DFT results

1. isolated slab with 6 metal-atom layers built from bulk P21/c Hf0.5Zr0.5O2 in the (010) orientation, plane-by-plane Hf/Zr alternation, 1 × (3 O exchanged for 2 N) per surface, cell area 27 Å²: LDA on r²SCAN+rVV10 geometries (remark: not checked against measurements) absolute difference in E_vac between the top and bottom surfaces 0.08 eV
2. reaction Ni(acac)2(g) + 23 O3(g) → Ni(s) + 10 CO2(g) + 23 O2(g) + 7 H2O(g), acac: acetylacetonate: RPBE//rev-vdW-DF2 (remark: this method missed its lab check, putting depositions too far uphill) E_elec(products) − E_elec(reactants) -81.01 eV, ΔG_rxn (200 °C, each gas at 1 bar) -91.75 eV, ΔG_rxn (300 °C, each gas at 1 bar) -94.04 eV, ΔG_rxn (400 °C, each gas at 1 bar) -96.28 eV
3. silicon, Au_Si–Na_i complex, charge -1, spin 1/2, about C1 symmetry, nucleus: Si with 4 Si at 2.33 to 2.36 Å, 5.94 Å from the atom with the most spin: DD-PBE0 on HSE06 geometries (remark: the isotropic part lacks core polarization) Si-29 contact hyperfine constant -20.3 MHz, anisotropic HF interaction constant b for ²⁹Si (defined by A∥ = a + 2b) -3.48 MHz
4. Ir(C2H4)* dissociation into Ir* and C2H4* on N-precovered Ir(111) (5.8 N/nm²), surface cell area 1.03 nm²: harmonic transition-state theory on rev-vdW-DF2 (remark: this method missed its lab check on clean surfaces' barriers; the surface itself rearranges; only an estimate, as no saddle converged) base-10 logarithm of the forward reaction rate constant in s⁻¹ at 200 °C -10.5, base-10 logarithm of the forward reaction rate constant in s⁻¹ at 300 °C -6.7, base-10 logarithm of the forward reaction rate constant in s⁻¹ at 400 °C -4.0, log10 of the reverse rate coefficient in s⁻¹ per surface site at 300 °C, for unit coverages of the reacting species -0.4
5. HCOOH* → CHOH* + O*, Ru(0001), 1.3 chd nm⁻² precoverage, 1.59 nm² cell, chd: 1,3-cyclohexadiene: harmonic transition-state theory on rev-vdW-DF2 (remark: this method missed its lab check on clean surfaces' barriers; an adsorbed state may be short-lived; the search may have missed a lower arrangement of the layer) log10 of the reverse rate coefficient in s⁻¹ per surface site at 300 °C, for unit coverages of the reacting species 1.7
6. amorphous Ga-Zn mixed oxide with a molar Ga-to-Zn ratio of 5:1, Ga atom (bonded to 5 O at 1.89 to 2.10 Å), defect-free, melt-quenched sample 7: LAK on r²SCAN geometries (remark: such values missed their lab check; a learned potential made the glass) ⁷¹Ga quadrupole coupling C_Q (eQV_zz/h) -20.6 MHz
7. In atom dissolved interstitially in amorphous HfO2, mean over the most stable site of each cell: r²SCAN (remark: not checked against measurements; a learned potential made the glass; charge or spin leaves the guest in some cells) transition level ε(+1/0) measured from the VBM 3.68 eV
8. O vacancy with added 2 H near the interface of SiO2 on Si0.75Ge0.25(110) strained to Si, z = 0.3 Å into amorphous SiO2, with z = 0 at interface 1: HSE (remark: one site in one model; not checked against measurements) energy of reaction for passivation, with the atomic chemical potential fixed by H2 molecules and EF at the centre of the Si0.75Ge0.25 band gap (negative if energy is released) -0.53 eV